PET-OMat-S (machine-learned potential) run on In3AlAs3Bi (Amm2) finished: bulk modulus K = 45 GPa
LDA run on t-HfO2, (001) biaxial strain, ε = +3% finished: computed VBM–CBM gap = 4.03 eV; vs measured: unstrained HfO2 (amorphous): band gap = 5.7 eV (electron energy loss spectroscopy)
PBEsol run on CuZr (Pm-3m), -0.8% uniaxial strain along [110] finished: computed VBM–CBM gap = 0.00 eV
SCAN run on Al2AsSb (P-4m2) finished: formation energy from the elements = -0.38 eV/atom